Computed values

1. ZrRhAl2 [No. 123], Ga atom occupying an Al lattice site (GaAl), on 1 of 16 sublattice sites: HSE06 energy of substitution 0.32 eV
2. In5GaAs2Sb4 [No. 6], Ge atom occupying a Sb lattice site (GeSb) (site 4 of 4), on 1 of 8 sublattice sites: HSE06 energy of substitution 0.53 eV
3. cooperite (PtS), Ca atom occupying a Pt lattice site (CaPt), on 1 of 16 sublattice sites: SevenNet-l3i5 (machine-learned potential) energy of substitution -2.52 eV
4. Sc4Ru2ZnGa [R-3m], Ag substituting for Zn, 1 in 4: PBEsol energy of substitution 0.22 eV
5. CoNb3S6 [No. 182], Sb atom occupying a Nb lattice site (SbNb) (site 1 of 2), on 1 of 12 sublattice sites: r2SCAN+SOC (remark: doubtful: it includes the strain energy of another functional's geometry) energy of substitution 5.53 eV
6. delta-Pd2Al3, Ge atom occupying an Al lattice site (GeAl) (11-fold site), on 1 of 27 sublattice sites: r2SCAN energy of substitution 0.96 eV
7. WRh3 [No. 194], Mg atom occupying a W lattice site (MgW), on 1 of 6 sublattice sites: HSE06 energy of substitution -0.43 eV
8. Ga3Al5P2As6 [R3m], Mg substituting for Al (site 4 of 5), 1 in 15: PBEsol energy of substitution 0.87 eV
9. Zr5CuSb3 [No. 193], Au atom occupying a Cu lattice site (AuCu), on 1 of 4 sublattice sites: r2SCAN energy of substitution -0.51 eV
10. face-centered cubic Au, substitutional Ir (IrAu), on 1 of 27 sublattice sites: MACE-MPA-0 (machine-learned potential) energy of substitution 1.39 eV
11. AuSnSb [F-43m], Bi substituting for Sb, 1 in 8: HSE06 (remark: doubtful: it includes the strain energy of another functional's geometry) energy of substitution -0.05 eV
12. chalcopyrite AgAlTe2, Cl atom occupying a Te lattice site (ClTe), on 1 of 16 sublattice sites: LDA (remark: doubtful: it includes the strain energy of another functional's geometry) energy of substitution 0.50 eV
13. ZrNb3C3 [No. 160], Ti atom occupying a Zr lattice site (TiZr), on 1 of 4 sublattice sites: PBEsol energy of substitution -0.11 eV
14. akimotoite (MgSiO3), Ga atom occupying a Mg lattice site (GaMg), on 1 of 14 sublattice sites: PBEsol (remark: doubtful: the cell isn't fully relaxed) energy of substitution 4.83 eV
15. TaPt9Ga2 [No. 123], Pb atom occupying a Ga lattice site (PbGa), on 1 of 8 sublattice sites: SevenNet-l3i5 (machine-learned potential) energy of substitution 1.32 eV
16. InGa7P5As3 [No. 6], N atom occupying a P lattice site (NP) (site 1 of 5), on 1 of 10 sublattice sites: PET-MAD-S 1.6 (machine-learned potential) energy of substitution 1.55 eV